Within CCSD(T)//ωB97X-D3(BJ), cleavage of the W(NH2)–F bond in gas-phase WF(NH2) (remark: not checked against measurements; a ground state's spin is unsure) is found to have a ΔE_diss(0 K) of 5.98 eV.